a vacancy of Ti in amorphous Ti38B25N37, mean over sites; PBEsol on r²SCAN geometries (remark: not checked against measurements; a learned potential made the glass; sites were chosen for an easy hop of the host's atom); barrier for a neighbouring Ti atom to hop in: 1.24 eV
V_Ti in a-Ti47N33O20, mean over sites; RPBE on r²SCAN geometries (remark: not checked against measurements; a learned potential made the glass; sites were chosen for an easy hop of the host's atom); barrier for a neighbouring Ti atom to hop in: 0.94 eV